rhombohedral FeO2H (R3m) / r2SCAN meta-GGA / magnetization M: 0.62 μ_B/atom